{"formula": "Al2 As1 In2 P1 Sb2", "sg": "#8", "xc": "TM", "energy of mixing from In4PAsSb2 and Al4PAsSb2 in the Cm structure [meV/atom]": 8.425}